{"formula": "Ca4In3", "sg": "R-3m", "xc": "r²SCAN", "mean Bader basin volume (Ca) [Å³]": 17.6, "mean Bader basin volume (In) [Å³]": 51.0}
{"formula": "PtRhLa4", "sg": "C2/c", "xc": "r²SCAN", "mean Bader basin volume (La) [Å³]": 29.7, "mean Bader basin volume (Rh) [Å³]": 34.3, "mean Bader basin volume (Pt) [Å³]": 37.2}
{"formula": "GaPt5Mg6", "sg": "Immm", "xc": "r²SCAN", "mean Bader basin volume (Mg) [Å³]": 5.4, "mean Bader basin volume (Pt) [Å³]": 27.8, "mean Bader basin volume (Ga) [Å³]": 18.9}
{"formula": "ZnPd6Sr2Si", "sg": "C2/m", "xc": "r²SCAN", "mean Bader basin volume (Sr) [Å³]": 19.2, "mean Bader basin volume (Pd) [Å³]": 22.7, "mean Bader basin volume (Zn) [Å³]": 15.8, "mean Bader basin volume (Si) [Å³]": 12.4}
{"formula": "Ga8Cu3Pd2", "sg": "Cmmm", "xc": "r²SCAN", "mean Bader basin volume (Pd) [Å³]": 19.8, "mean Bader basin volume (Cu) [Å³]": 13.6, "mean Bader basin volume (Ga) [Å³]": 15.5}
{"formula": "Al5Cu2Ce", "sg": "Immm", "xc": "r²SCAN", "mean Bader basin volume (Ce) [Å³]": 22.0, "mean Bader basin volume (Cu) [Å³]": 26.2, "mean Bader basin volume (Al) [Å³]": 12.7}
{"formula": "AlRh4La2Ge3", "sg": "P-4m2", "xc": "r²SCAN", "mean Bader basin volume (La) [Å³]": 20.8, "mean Bader basin volume (Rh) [Å³]": 21.5, "mean Bader basin volume (Al) [Å³]": 8.3, "mean Bader basin volume (Ge) [Å³]": 16.6}
{"formula": "Pd3MnTe8", "sg": "C2/m", "xc": "r2SCAN+rVV10", "mean Bader basin volume (Mn) [Å³]": 12.7, "mean Bader basin volume (Pd) [Å³]": 18.2, "mean Bader basin volume (Te) [Å³]": 29.0}
{"formula": "Bi2Rh2Y", "sg": "Pmmn", "xc": "r²SCAN", "mean Bader basin volume (Y) [Å³]": 15.3, "mean Bader basin volume (Rh) [Å³]": 21.7, "mean Bader basin volume (Bi) [Å³]": 26.8}
{"formula": "Sc8MgS4", "sg": "I4/m", "xc": "r²SCAN", "mean Bader basin volume (Mg) [Å³]": 35.0, "mean Bader basin volume (Sc) [Å³]": 17.0, "mean Bader basin volume (S) [Å³]": 25.6}
{"formula": "Ru6V5Ta", "sg": "Cmmm", "xc": "r²SCAN", "mean Bader basin volume (Ta) [Å³]": 12.8, "mean Bader basin volume (V) [Å³]": 9.5, "mean Bader basin volume (Ru) [Å³]": 17.8}
{"formula": "CeRb2CsI8", "sg": "P2/m", "xc": "r2SCAN+rVV10", "mean Bader basin volume (Cs) [Å³]": 42.4, "mean Bader basin volume (Rb) [Å³]": 28.5, "mean Bader basin volume (Ce) [Å³]": 20.4, "mean Bader basin volume (I) [Å³]": 50.9}
{"formula": "Rh4HfLa2As3", "sg": "P-4m2", "xc": "r²SCAN", "mean Bader basin volume (La) [Å³]": 20.8, "mean Bader basin volume (Hf) [Å³]": 14.8, "mean Bader basin volume (Rh) [Å³]": 19.5, "mean Bader basin volume (As) [Å³]": 18.9}
{"formula": "ZnPd2PtO6", "sg": "Cmmm", "xc": "r²SCAN", "mean Bader basin volume (Zn) [Å³]": 9.5, "mean Bader basin volume (Pd) [Å³]": 11.5, "mean Bader basin volume (Pt) [Å³]": 16.4, "mean Bader basin volume (O) [Å³]": 10.3}
{"formula": "Ce4As3", "sg": "I-43d", "xc": "r2SCAN+rVV10", "mean Bader basin volume (Ce) [Å³]": 23.1, "mean Bader basin volume (As) [Å³]": 31.3}
{"formula": "CrI2Br", "sg": "C2/m", "xc": "r2SCAN+U+rVV10", "mean Bader basin volume (Cr) [Å³]": 11.1, "mean Bader basin volume (I) [Å³]": 41.6, "mean Bader basin volume (Br) [Å³]": 34.9}